{"compound": "Rh3ScSb(001) slab", "space_group": "I4mm, #107", "method": "the study of adsorption in HSE06+D4 (starting from r2SCAN's structures)", "adsorption energy ΔE_H calculated with HSE06+D4 [eV]": -1.10}
{"compound": "Zr2ReFe3", "space_group": "R-3m", "method": "r²SCAN", "largest atom-resolved magnetic moment [μB]": 2.58, "magnetisation μ0M [T]": 0.00, "magnitude of the spin polarization at the Fermi level [%]": 0.00, "min(E_non-FM) − EFM [meV per magnetic atom]": -22}